Computed values

formula, symmetry, method, net spin moment [μB/atom]
TaMoBC, Cmcm, r²SCAN, 0.0